Formula; Symmetry; System; Functional; Surface energy [J/m²]
orthorhombic In2Ga2AlP5; Imm2; (010) slab, film 4.0 angstroms in thickness; DFT-PBEsol; 0.66
WPt; Pmma; (001) surface, 5.0 Å film; SevenNet-l3i5 (machine-learned potential); 1.50
monoclinic Li2CrO3; C2/c; (001) slab, film 9.3 angstroms in thickness; MACE-MPA-0 (machine-learned potential); 1.17
tetragonal ZrLi; P4/nmm; (100) slab, film 9.0 angstroms in thickness; PET-OMAD-S (machine-learned potential); 1.18